| compound | symmetry | case | method | result |
|---|---|---|---|---|
| La6RuSn2 | P-62m | 99Ru Mössbauer spectrum | DFT (r2SCAN) | Ru quadrupole interaction eQV_zz 0.18 mm/s; electric field gradient Vzz at Ru 2.28 ×10²¹ V/m²; EFG asymmetry parameter η at the Ru site 0.00 |
| BaSr2OsO6(O2) | P2/m | 189Os Mössbauer spectrum | DFT (r2SCAN) | Os quadrupole interaction eQV_zz 10.00 mm/s; electric field gradient Vzz at Os 14.0 ×10²¹ V/m²; EFG asymmetry parameter η at the Os site 0.08 |
| MnSbO4 | I41md | 121Sb Mössbauer spectrum | DFT (r2SCAN) | Sb quadrupole interaction eQV_zz 2.14 mm/s; electric field gradient Vzz at Sb -4.89 ×10²¹ V/m²; EFG asymmetry parameter η at the Sb site 0.36 |
| ordered Cs0.5Rb1.5OsO4 | P-3m1 | Mössbauer signal from 189Os nuclei | DFT (r2SCAN) | Os quadrupole interaction eQV_zz -1.32 mm/s; electric field gradient Vzz at Os -1.85 ×10²¹ V/m²; EFG asymmetry parameter η at the Os site 0.03 |
| Nd3Os4Ge13 | Pm-3n | Mössbauer signal from 189Os nuclei | DFT (r2SCAN) | Os quadrupole interaction eQV_zz 3.92 mm/s; electric field gradient Vzz at Os 5.51 ×10²¹ V/m²; EFG asymmetry parameter η at the Os site 0.00 |
| double perovskite NaLa2OsO6 | - | Mössbauer signal from 189Os nuclei | DFT (r2SCAN) | Os quadrupole interaction eQV_zz 1.79 mm/s; electric field gradient Vzz at Os 2.52 ×10²¹ V/m² |
| Cs3K2OsO6 | C2/m | Mössbauer signal from 189Os nuclei | DFT (r2SCAN) | Os quadrupole interaction eQV_zz 16.75 mm/s; electric field gradient Vzz at Os 23.5 ×10²¹ V/m²; EFG asymmetry parameter η at the Os site 0.77 |
| ordered Cs0.5Na0.5OsO4 | P-3m1 | Mössbauer signal from 189Os nuclei | DFT (r2SCAN) | Os quadrupole interaction eQV_zz 19.25 mm/s; electric field gradient Vzz at Os 27.0 ×10²¹ V/m²; EFG asymmetry parameter η at the Os site 0.13 |
| Ag5Os2Cl12 | P-1 | Mössbauer signal from 189Os nuclei | r2SCAN+rVV10 | Os quadrupole interaction eQV_zz 55.75 mm/s; electric field gradient Vzz at Os 78.3 ×10²¹ V/m²; EFG asymmetry parameter η at the Os site 0.10 |
| OsOF5 | Pnma | Mössbauer signal from 189Os nuclei | r2SCAN+rVV10 | Os quadrupole interaction eQV_zz -2.82 mm/s; electric field gradient Vzz at Os -3.96 ×10²¹ V/m²; EFG asymmetry parameter η at the Os site 0.07 |
| PbOsBr6 | C2/c | Mössbauer signal from 189Os nuclei | r2SCAN+rVV10 | Os quadrupole interaction eQV_zz 18.06 mm/s; electric field gradient Vzz at Os 25.4 ×10²¹ V/m²; EFG asymmetry parameter η at the Os site 0.21 |
| Dy2OsB6 | Pbam | 189Os Mössbauer spectrum | DFT (r2SCAN) | Os quadrupole interaction eQV_zz 4.05 mm/s; electric field gradient Vzz at Os 5.69 ×10²¹ V/m²; EFG asymmetry parameter η at the Os site 0.97 |
| Rb3OsO4(OH)2 | P21/m | Mössbauer signal from 189Os nuclei | DFT (r2SCAN) | Os quadrupole interaction eQV_zz -9.01 mm/s; electric field gradient Vzz at Os -12.6 ×10²¹ V/m²; EFG asymmetry parameter η at the Os site 0.62 |
| RaMg2OsH8 | P42/mmc | Mössbauer signal from 189Os nuclei | DFT (r2SCAN) | Os quadrupole interaction eQV_zz -11.83 mm/s; electric field gradient Vzz at Os -16.6 ×10²¹ V/m²; EFG asymmetry parameter η at the Os site 0.00 |
| CaScOsO6 | P-31c | 189Os Mössbauer spectrum | DFT (r2SCAN) | Os quadrupole interaction eQV_zz 5.65 mm/s; electric field gradient Vzz at Os 7.93 ×10²¹ V/m²; EFG asymmetry parameter η at the Os site 0.00 |
| PrOs4As12 | Im-3 | Mössbauer signal from 189Os nuclei | DFT (r2SCAN) | Os quadrupole interaction eQV_zz 10.63 mm/s; electric field gradient Vzz at Os 14.9 ×10²¹ V/m²; EFG asymmetry parameter η at the Os site 0.00 |